r2SCAN predicts that Mg4NiZn3 (No. 123) has a volume of 16.4 Å³ per atom.

r2SCAN gives SbInO3 (Pna21) a volume of 13.8 Å³ per atom.

r2SCAN predicts that CaAl2C2 (No. 164) has a volume of 13.0 Å³ per atom.

vdW-DF3-opt1 gives Sc2AgZn (No. 123) a volume of 18.6 Å³ per atom.

optPBE-vdW predicts that Hf5FeS6 (No. 162) (remark: not the ground state) has a volume of 17.0 Å³ per atom.

WC gives KIBr2 (No. 194) a volume of 49.0 Å³ per atom.

HSE06 predicts that ordered In0.2Ga0.8Sb (No. 44) has a volume of 30.1 Å³ per atom.

r2SCAN gives Nb3Zn2In (No. 123) a volume of 17.0 Å³ per atom.